Calculated properties

With r2SCAN, we obtain for 193Ir Mössbauer spectroscopy of IrLaMnSi2 [I-4m2] a quadrupole splitting (Ir) of -0.45 mm/s, a field gradient Vzz (Ir) of -2.82 ×10²¹ V/m² and a field gradient's asymmetry (Ir) of 0.44.

Calculations on 197Au Mössbauer spectroscopy of AuCsNpTe3 [Cmcm] with r2SCAN+rVV10 yield a quadrupole splitting (Au) of -0.57 mm/s, a field gradient Vzz (Au) of -5.36 ×10²¹ V/m² and a field gradient's asymmetry (Au) of 0.18.

Calculations on the 197Au Mössbauer spectrum of Au3Cd [Pm-3m] with r2SCAN yield a quadrupole splitting (Au) of -0.80 mm/s, a field gradient Vzz (Au) of -7.55 ×10²¹ V/m² and a field gradient's asymmetry (Au) of 0.00.

With r2SCAN, we obtain for 197Au Mössbauer spectroscopy of Au2CuIn3La3 [P-62m] a quadrupole splitting (Au) of 2.81 mm/s, a field gradient Vzz (Au) of 26.5 ×10²¹ V/m² and a field gradient's asymmetry (Au) of 0.00.

Calculations on 197Au Mössbauer spectroscopy of Au2NbPd2 [C2/m] with r2SCAN yield a quadrupole splitting (Au) of -0.70 mm/s, a field gradient Vzz (Au) of -6.02 ×10²¹ V/m² and a field gradient's asymmetry (Au) of 0.80.

Calculations on 197Au Mössbauer spectroscopy of AuGeLa [P-6m2] with r2SCAN yield a quadrupole splitting (Au) of 4.27 mm/s, a field gradient Vzz (Au) of 40.3 ×10²¹ V/m² and a field gradient's asymmetry (Au) of 0.00.

Calculations on the 197Au Mössbauer spectrum of AuZn2 [Cmcm] with r2SCAN yield a quadrupole splitting (Au) of 0.13 mm/s, a field gradient Vzz (Au) of 1.21 ×10²¹ V/m² and a field gradient's asymmetry (Au) of 0.10.

With r2SCAN, we obtain for 193Ir Mössbauer spectroscopy of Ga5IrZr3 [P-62m] a quadrupole splitting (Ir) of 0.33 mm/s, a field gradient Vzz (Ir) of 2.14 ×10²¹ V/m² and a field gradient's asymmetry (Ir) of 0.00.

Calculations on 197Au Mössbauer spectroscopy of Ag2AuMg4Pd [R-3m] with r2SCAN yield a quadrupole splitting (Au) of 0.29 mm/s, a field gradient Vzz (Au) of 2.73 ×10²¹ V/m² and a field gradient's asymmetry (Au) of 0.00.

With r2SCAN, we obtain for 193Ir Mössbauer spectroscopy of IrPt4Sc5 [P4/mmm] a quadrupole splitting (Ir) of -0.01 mm/s.

With r2SCAN, we obtain for the 197Au Mössbauer spectrum of Zr2AuZn6 [P-3m1] a quadrupole splitting (Au) of 0.84 mm/s, a field gradient Vzz (Au) of 7.90 ×10²¹ V/m² and a field gradient's asymmetry (Au) of 0.00.

Calculations on the 197Au Mössbauer spectrum of Y4Rh2Au [R-3m] with r2SCAN yield a quadrupole splitting (Au) of -0.06 mm/s, a field gradient Vzz (Au) of -0.56 ×10²¹ V/m² and a field gradient's asymmetry (Au) of 0.00.

With r2SCAN, we obtain for 193Ir Mössbauer spectroscopy of BaGa3Ir [Imma] a quadrupole splitting (Ir) of -1.77 mm/s, a field gradient Vzz (Ir) of -10.9 ×10²¹ V/m² and a field gradient's asymmetry (Ir) of 0.55.

With r2SCAN, we obtain for 197Au Mössbauer spectroscopy of AuNPtSr2 [P4/mmm] a quadrupole splitting (Au) of -1.06 mm/s, a field gradient Vzz (Au) of -9.97 ×10²¹ V/m² and a field gradient's asymmetry (Au) of 0.00.

With r2SCAN, we obtain for 197Au Mössbauer spectroscopy of AuPdSn4 [P4/mmm] a quadrupole splitting (Au) of -0.05 mm/s.

With r2SCAN, we obtain for 193Ir Mössbauer spectroscopy of Ir2RuY4 [R-3m] a quadrupole splitting (Ir) of -0.34 mm/s, a field gradient Vzz (Ir) of -2.23 ×10²¹ V/m² and a field gradient's asymmetry (Ir) of 0.00.